First-principles data

Q: What does DFT (r2SCAN) give for Mg4KSb3 (R-3m)?
A: The lowest optical phonon at the zone centre (negative if imaginary) is 51.28 cm⁻¹, the mean lattice thermal conductivity at 300 K is 2.518 W/(m K), the lattice thermal conductivity across the c axis at 300 K is 3.188 W/(m K), the lattice thermal conductivity along the c axis at 300 K is 1.179 W/(m K) and the mean lattice thermal conductivity at 300 K with a single isotope of each element is 2.537 W/(m K).

Q: What does hybrid DFT (HSE06) give for ZnSrSi (P6_3/mmc) (in the BaZnSi lattice)?
A: The lowest optical phonon at the zone centre (negative if imaginary) is 67.34 cm⁻¹.

Q: What does hybrid DFT (HSE06) give for Al2PtNb (P4/mmm) (uniaxial strain ε = -1.5% along [001])?
A: The lowest optical phonon at the zone centre (negative if imaginary) is 98.87 cm⁻¹.

Task: estimate the DFT (r2SCAN) result for elpasolite AgCs2SbCl6.
Answer: lowest optical phonon at the zone centre (negative if imaginary) 32.06 cm⁻¹

Q: What does DFT (LDA) give for Cs2ZnF5 (P4/mmm) (+2% biaxial strain in the (001) plane, other dimensions held)?
A: The lowest optical phonon at the zone centre (negative if imaginary) is 62.18 cm⁻¹.

Task: estimate the DFT-PBEsol result for Fe3NiCo2 (Cmmm) (on the lattice of Fe3PtCo2).
Answer: lowest optical phonon at the zone centre (negative if imaginary) 145.4 cm⁻¹

Q: What does PET-MAD-S 1.6 (machine-learned potential) give for InAu5 (R32)?
A: The lowest optical phonon at the zone centre (negative if imaginary) is 39.14 cm⁻¹.

Task: estimate the DFT (r2SCAN) result for Pt3V (Pm-3m) (uniaxial strain ε = +2% along [111]).
Answer: lowest optical phonon at the zone centre (negative if imaginary) 106.7 cm⁻¹

Q: What does DFT (r2SCAN) give for Be2HgZnTe4 (P3m1)?
A: The lowest optical phonon at the zone centre (negative if imaginary) is 22.61 cm⁻¹.

Q: What does MACE-MPA-0 (machine-learned potential) give for AuLaSrS3 (Cmcm)?
A: The lowest optical phonon at the zone centre (negative if imaginary) is 30.63 cm⁻¹.

Task: estimate the DFT-PBEsol result for Ag2PdHf3 (P4/mmm).
Answer: lowest optical phonon at the zone centre (negative if imaginary) 59.72 cm⁻¹

Task: estimate the PET-MAD-S 1.6 (machine-learned potential) result for B5P3AsSb (R3m).
Answer: lowest optical phonon at the zone centre (negative if imaginary) 94.36 cm⁻¹, mean lattice thermal conductivity at 300 K 156.6 W/(m K), lattice thermal conductivity across the c axis at 300 K 208.3 W/(m K), lattice thermal conductivity along the c axis at 300 K 53.30 W/(m K) and mean lattice thermal conductivity at 300 K with a single isotope of each element 171.0 W/(m K)